crystal  case  method  remark  change in adsorption energy from the clean surface (positive if weaker) [eV]
adsorbed MoOI3 on Mo(110) with preadsorbed Si at 14.3 atoms/nm²  1.12 nm² surface supercell  rev-vdW-DF2  this method missed its lab check on clean surfaces; an adsorbed state may be short-lived  3.81
atomic H adsorbed on Ru(0001) precovered with 1.9 PhEt per nm²  1.59 nm² cell, PhEt: ethylbenzene  r2SCAN+rVV10//rev-vdW-DF2  the same calculation in rev-vdW-DF2 missed its lab check on clean surfaces; the clean surface's cell may differ in width  0.11
NO adsorbed on Ir(111) precovered with 1.9 (MeCp) per nm²  1.61 nm² cell  RPBE//rev-vdW-DF2  the same calculation in rev-vdW-DF2 missed its lab check on clean surfaces; the clean surface's cell may differ in width  0.03